BeAg2GeSe4 (#121) by PBEsol -> shear modulus (Hill average) 20.09 GPa, Young's modulus (Hill average) 54.37 GPa, elastic constant C11 71.11 GPa, elastic constant C12 52.41 GPa, elastic constant C13 54.53 GPa, elastic constant C33 100.1 GPa
Zr3Nb2WN6 (#156) by MACE-MPA-0 (machine-learned potential) -> volume 11.4 Å³/atom